Calculated properties

Q: What does DFT (LDA) give for an ultrathin sheet of Nb4Te3SSe4 (remark: doubtful)?
A: The work function is 5.20 eV.

Q: What does PET-OMat-S (machine-learned potential) give for AlCuPt (space group Imm2)?
A: The formation energy is -0.60 eV/atom.

Q: What does optB86b-vdW give for Nb2PbSrO6 (space group P4/mmm) (+3% biaxial strain in the (001) plane)?
A: The volume is 13.8 Å³/atom.

Q: What does DFT-r2SCAN give for AlVO3 (space group Pm-3m)?
A: The density is 4.504 g/cm³, the mean distance to the nearest neighbour is 1.946 Å, the lattice constant a is 3.594 Å and the mean distance from the V site to its 12 nearest neighbours is 2.541 Å.